W3GeSi5 (010) [Fmm2], film 6.9 angstroms in thickness | SevenNet-l3i5 (machine-learned potential) | surface energy σ 1.7 J/m^2
TiSnTe4 (110) [Imma], film 5.7 angstroms in thickness | PBE | surface energy σ 0.1 J/m^2